At the rigid-ion Morse (force field) level, Ge1 O6 Si2 (space group C2) shows a volume of 13.7 Å³/atom.